Simulation summary

orthorhombic NaCd2AlO4 in Pmn2_1, orthorhombic, Li(Cd) center
functional: the study of a defect (r²SCAN, against HSE06's band edges, with one trapped carrier's self-interaction removed)
dopant formation energy ΔEf at EF = E_VBM + Eg/2: 1.21 eV

triclinic LiMg15Al2Te18 in P-1, triclinic, Na(Mg) center
functional: the study of a defect (r²SCAN, against HSE06's band edges)
dopant formation energy ΔEf at EF = E_VBM + Eg/2: 0.31 eV

tetragonal Ba2MgH2Se2 in I4/mmm, tetragonal, K(Ba) center
functional: the study of a defect (r²SCAN, against HSE06's band edges)
dopant formation energy ΔEf at EF = E_VBM + Eg/2: 1.01 eV

monoclinic Ca5Ge3O11 in C2/m, monoclinic, Na(Ca) center
functional: the study of a defect (r²SCAN, against HSE06's band edges, with one trapped carrier's self-interaction removed)
dopant formation energy ΔEf at EF = E_VBM + Eg/2: 0.33 eV

monoclinic Sr5Bi2SnO12 in P2_1/c, monoclinic, Na(Sr) center
functional: the study of a defect (r²SCAN, against HSE06's band edges)
dopant formation energy ΔEf at EF = E_VBM + Eg/2: 1.51 eV

CsSbSe2 in C2/c, Sn on Sb's site
functional: the study of a defect (r²SCAN, against HSE06's band edges, with one trapped carrier's self-interaction removed)
dopant formation energy ΔEf at EF = E_VBM + Eg/2: 0.77 eV

MgSn2WO6 in R3, In on Sn's site
functional: the study of a defect (r²SCAN+rVV10, against HSE06's band edges, with one trapped carrier's self-interaction removed)
dopant formation energy ΔEf at EF = E_VBM + Eg/2: 0.55 eV

CaTi2O5 in Pbam, Al on Ti's site
functional: the study of a defect (r²SCAN, against HSE06's band edges)
dopant formation energy ΔEf at EF = E_VBM + Eg/2: 0.67 eV

monoclinic BiAsO3 in P2_1/c, monoclinic, Ge(As) center
functional: the study of a defect (r²SCAN+rVV10, against HSE06's band edges, with one trapped carrier's self-interaction removed)
dopant formation energy ΔEf at EF = E_VBM + Eg/2: 1.20 eV

monoclinic Rb8Zn11GeS16 in C2, monoclinic, Li(Zn) center
functional: the study of a defect (r²SCAN, against HSE06's band edges, with one trapped carrier's self-interaction removed)
dopant formation energy ΔEf at EF = E_VBM + Eg/2: -0.21 eV

orthorhombic MgBeHfS4 in Pnma, orthorhombic, Li(Be) center
functional: the study of a defect (r²SCAN, against HSE06's band edges)
dopant formation energy ΔEf at EF = E_VBM + Eg/2: 0.29 eV

rhombohedral ScIrS3 in R-3, rhombohedral, Mg(Sc) center
functional: the study of a defect (r²SCAN, against HSE06's band edges)
dopant formation energy ΔEf at EF = E_VBM + Eg/2: 0.22 eV

monoclinic LaAsN2 in P2_1/c, monoclinic, Ge(As) center
functional: the study of a defect (r²SCAN, against HSE06's band edges, with one trapped carrier's self-interaction removed)
dopant formation energy ΔEf at EF = E_VBM + Eg/2: 0.68 eV

monoclinic Ti3O5(OH)2 in Cm, monoclinic, Al(Ti) center
functional: the study of a defect (r²SCAN+rVV10, against HSE06's band edges, with one trapped carrier's self-interaction removed)
dopant formation energy ΔEf at EF = E_VBM + Eg/2: 0.56 eV

monoclinic Cd2Zn2PSe2Br in Pc, monoclinic, Li(Zn) center
functional: the study of a defect (r²SCAN+rVV10, against HSE06's band edges, with one trapped carrier's self-interaction removed)
dopant formation energy ΔEf at EF = E_VBM + Eg/2: 1.34 eV

orthorhombic Mg3B2N4 in C222, orthorhombic, Li(Mg) center
functional: the study of a defect (r²SCAN, against HSE06's band edges, with one trapped carrier's self-interaction removed)
dopant formation energy ΔEf at EF = E_VBM + Eg/2: 1.39 eV

Ruddlesden-Popper Ba2SnO4 in I4/mmm, K on Ba's site
functional: the study of a defect (r²SCAN, against HSE06's band edges, with one trapped carrier's self-interaction removed)
dopant formation energy ΔEf at EF = E_VBM + Eg/2: -0.13 eV

monoclinic Cd2ZnTe3 in Cc, monoclinic, Na(Cd) center
functional: the study of a defect (r²SCAN+rVV10, against HSE06's band edges)
dopant formation energy ΔEf at EF = E_VBM + Eg/2: 0.48 eV

CuGaSnSeS3 in C2/m, P on S's site
functional: the study of a defect (r²SCAN, against HSE06's band edges)
dopant formation energy ΔEf at EF = E_VBM + Eg/2: 1.22 eV